- BaAg₂SnSe₄ in I222: HSEsol formation energy -0.86 eV/atom
- BaCO₃ in P6₃/m: r2SCAN+rVV10 formation energy -2.32 eV/atom; vs expt.: BaCO3 (witherite, Pnma): formation enthalpy = -1213 kJ/mol, or -2.5144 eV/atom (298 K)